First-principles data

trigonal PbVAsO6 (P312, No. 149), neutral v(O) defect, 27-atom simulation cell / r²SCAN / mean outward shift of the defect site's first shell of neighbours: 0.253 Å / largest shift of a host atom: 0.551 Å
La4PdPS2 (P2/m) / GGA-PBEsol / density of states within about 0.4 eV of the Fermi level: 0.600 states/eV per atom / shear modulus (Hill average): 34.69 GPa / Young's modulus (Hill average): 90.86 GPa / Poisson's ratio (Hill average): 0.310 / longitudinal speed of sound in a polycrystal: 4.534 km/s / transverse speed of sound in a polycrystal: 2.381 km/s